Computed values

- hydroxylated monoclinic HfO$_2$($\bar{1}$11) surface (2.3 terminal OH/nm², 2.3 bridging OH/nm²), surface O atom (bonded to 2 Hf, and to Hf of the adsorbate; 0.6 Å below the adsorbate-free surface's top heavy atom) beside intact adsorbed HfI4, surface coverage 0.76 nm⁻²: r2SCAN+rVV10 (remark: at best metastable, as a reacted form is lower; a bond of the surface opens) shortest O-Hf bond distance 2.15 Å, length of the longest oxygen–hafnium bond 2.32 Å, distance from surface O to the bonded Hf atom of the adsorbate 1.88 Å